{"formula": "niobium metal (Nb)", "sg": "Im-3m, cubic", "case": "O–vacancy complex, O in 5-fold Nb coordination", "xc": "r2SCAN", "closest O-Nb contact [Å]": 2.14, "O–vacancy distance (vacancy on the nearest ideal Nb site) [Å]": 1.61}